Compound, System, Functional, Remark, Result
"AlN(10-10), with one OH on each top Al and one H on each top N, after replacing 1.1 OH per nm² by Cl", "reaction OH(surface) + HCl(g) → Cl(surface) + H2O(g), 0.93 nm² cell", rev-vdW-DF2//r2SCAN+rVV10, not checked against measurements; the starting surface has a lower form, mean reaction energy (from zero up to this coverage) -0.17 eV
rearranged bare monoclinic HfO₂(001) after replacement of 5.7 O/nm² with 2 F each, "reaction O(surface) + 2 HF(g) → 2 F(surface) + H2O(g), in-plane supercell area: 1.05 nm2", r2SCAN+rVV10, not checked against measurements, mean reaction energy (from zero up to this coverage) -2.50 eV; mean reaction energy (from 2.8 per nm² up to this coverage) -2.10 eV
"N-covered Ge(100) at 6.3 N atoms/nm², starting from the clean p(2×2) buckled-dimer surface", "reaction N(g) → N(surface), in-plane supercell area: 1.28 nm2", rev-vdW-DF2//r2SCAN+rVV10, "r2SCAN+rVV10 missed its lab check on metals; a rebuilt layer, which a real surface needn't reach", mean reaction energy (from zero up to this coverage) -4.99 eV
initially clean Mo(100) after adsorption of 1.3 Cl atoms per nm², "reaction HCl(g) → Cl(surface) + 1/2 H2(g), in-plane supercell area: 0.79 nm2", rev-vdW-DF2//r2SCAN+rVV10, "r2SCAN+rVV10 missed its lab check; a rebuilt layer, which a real surface needn't reach; r2SCAN+rVV10's magnetism here may be an artefact", mean reaction energy (from zero up to this coverage) -2.30 eV
"InP (110) surface, bare before adsorption, with 16.3 × 10¹⁴ F atoms/cm² adsorbed", "reaction HF(g) → F(surface) + 1/2 H2(g), in-plane supercell area: 1.47 nm2", HSE06//r2SCAN+rVV10, "r2SCAN+rVV10 missed its lab check on metals; a rebuilt layer, which a real surface needn't reach", mean reaction energy (from zero up to this coverage) -0.42 eV
initially clean Ru(0001) after adsorption of 11.9 H atoms per nm², "reaction H(g) → H(surface), in-plane supercell area: 0.76 nm2", rev-vdW-DF2//r2SCAN+rVV10, r2SCAN+rVV10 missed its lab check, mean reaction energy (from zero up to this coverage) -3.00 eV
"initially bare Si(100), with buckled dimers (p(2×2)), after adsorbing 6.8 HCl per nm²", "reaction HCl(g) → HCl(surface, split or whole), 1.18 nm² cell", RPBE//r2SCAN+rVV10, "r2SCAN+rVV10 missed its lab check on metals; a rebuilt layer, which a real surface needn't reach", mean reaction energy (from zero up to this coverage) -1.40 eV; mean reaction energy (from 5.1 per nm² up to this coverage) -0.57 eV
"hydroxylated monoclinic ZrO₂(-111), with 4.5 bridging OH per nm², after replacing 0.8 OH per nm² by Br", "reaction OH(surface) + HBr(g) → Br(surface) + H2O(g), in-plane supercell area: 1.33 nm2", HSE06//r2SCAN+rVV10, not checked against measurements, mean reaction energy (from zero up to this coverage) -0.75 eV